| Crystal | Space group | System | Functional | Remark | Transition level above the bulk valence band (0/-1, at the core) [eV] | Transition level above the bulk valence band (+2/+1, in the bulk) [eV] | Transition level above the bulk valence band (+1/0, in the bulk) [eV] |
|---|---|---|---|---|---|---|---|
| SiC (silicon carbide) | P63mc, no. 186 | W on Si's site at the C core of the basal 90° Shockley partial, 4H polytype, Burgers vector 1/3⟨1-100⟩, line along ⟨11-20⟩, glide plane (0001), core structure: glide set, with the double-period reconstruction, one defect per 12.3 Å of line | r2SCAN | not checked against measurements | 1.83 | 0.76 | 1.34 |